DFT results

When Mg5AgIn in No. 123 is calculated with GAM, the volume is 23.0 Å³ per atom.

When PtZrSe3Te in No. 6 (+1.5% strain along the [001] axis, no transverse cell relaxation) is calculated with r²SCAN+rVV10, the density of states within about 0.2 eV of the Fermi level is 0.128 states/eV per atom, the energy relative to the unstrained cell is 1.591 meV/atom and the uniaxial stress, positive in tension is 1.442 GPa.

We ran PET-MAD-S 1.6 (machine-learned potential) on Al4SnSe8 in No. 160 (remark: without LO-TO splitting) and found that its top optical phonon is 394 cm⁻¹.

When ZrPt4S7Se3 in No. 156 (-0.8% (0001) biaxial strain) is calculated with rev-vdW-DF2, the density of states within about 0.4 eV of the Fermi level is 0.140 states/eV per atom, the energy relative to the unstrained cell is 1.559 meV/atom and the mean in-plane stress, positive in tension is -1.567 GPa.

When LaMnSiN in No. 129 (uniaxial strain ε = -3.6% along [001]) is calculated with DFT-r2SCAN (remark: doubtful), the volume is 15.8 Å³ per atom.

When Ta2Co3NiSi4 in No. 21 is calculated with DFT-PBEsol, the volume is 12.4 Å³ per atom.

When Ti2FeIr2PdZn2 in No. 115 is calculated with DFT-HSE06, the lowest optical phonon at the zone centre (negative if imaginary) is 108.6 cm⁻¹.

When Ir2InB in Cmcm is calculated with MS1, the density of states within about 0.2 eV of the Fermi level is 0.301 states/eV per atom.

When high-pressure clinoenstatite (magnesium metasilicate) in No. 15 is calculated with DFT (LDA) (remark: doubtful), the hole mass (harmonic mean over directions) is 2.604 m_e.

We ran PET-OMat-S (machine-learned potential) on TiRu4Al3 in No. 123 and found that its elastic constant C44 is 101.1 GPa, its Poisson's ratio (Hill average) is 0.292, its longitudinal speed of sound in a polycrystal is 6.384 km/s, its transverse speed of sound in a polycrystal is 3.459 km/s and its elastic Debye temperature is 478.6 K.

When ordered Sn0.5Si2.5N4 in No. 216 is calculated with DFT-HSE06, the lattice constant a is 7.948 Å, the density is 4.911 g/cm³ and the mean distance to the nearest neighbour is 1.847 Å.

We ran DFT (LDA) on KAg2PCl6 in No. 146 and found that its calculated band gap is 2.57 eV.

When C12H4I4O2S4 in No. 2 (at a pressure of 3 GPa) is calculated with PET-MAD-S 1.6+D3(BJ) (machine-learned potential) (remark: without LO-TO splitting), the top optical phonon is 3224 cm⁻¹.

When TaMnRh2 in No. 123 is calculated with SevenNet-l3i5 (machine-learned potential) (remark: doubtful: it relaxed to a cell whose proportions differ from the given one's by over 8%), the lowest optical phonon at the zone centre (negative if imaginary) is -63.74 cm⁻¹.

We ran DFT-HSE06 on Ca3Ag2Sn2As4 in P-3m1 (remark: doubtful: it includes the strain energy of another functional's geometry) and found that its energy of formation is -0.66 eV per atom.

We ran DFT-HSE06 on lead(II) oxalate in No. 15 (+1.6% (010) biaxial strain) and found that its calculated smallest direct gap is 4.357 eV.

We ran DFT-PBEsol on tetragonal strontium zirconium trioxide (remark: doubtful) and found that its hole mass (harmonic mean over directions) is 2.710 m_e.

We ran PET-MAD-S 1.6+D3(BJ) (machine-learned potential) on KBaTeF in No. 129 and found that its energy of formation is -2.53 eV per atom.

When Sn2GeS6 in No. 148 (at a pressure of 1 GPa) is calculated with r²SCAN+rVV10, the mean electron mass is 0.39 electron masses.

We ran PBE0+SOC on C8H7SbO2 in No. 4 and found that its calculated band gap is 3.92 eV.

When Cr3FeCo4 in No. 139 is calculated with DFT-PBEsol (remark: doubtful), the volume is 10.4 Å³ per atom.

As measured, SiSe2 (phase not stated) has a band gap of 2.4 eV. We ran r²SCAN0 on silicon(IV) selenide in No. 15 and found that its calculated band gap is 2.54 eV.

We ran SevenNet-0 (machine-learned potential) on Pt3Rh2Al in No. 65 and found that its lowest optical phonon at the zone centre (negative if imaginary) is 34.13 cm⁻¹.

When CrPt3Se8 in No. 12 is calculated with optB88-vdW, the density of states within about 0.4 eV of the Fermi level is 0.265 states/eV per atom, the spin polarisation near the Fermi level is 17.59 % and the largest spin moment on one atom is 2.989 μB.